Computed values

Formula; Symmetry; Case; Theory; Vacuum work function [eV]; experiment
SrRh; I41/amd; (001) surface; r2SCAN; 2.42; -
Ti2Zn2N; P-3m1; (0001) surface; r2SCAN; 4.47; -
B19 PtNb; -; (001) surface; r2SCAN; 4.99; -
C49 titanium disilicide; Cmcm, #63; (021) surface; PBEsol; 4.80; TiSi2 (Fddd): work function = 4 eV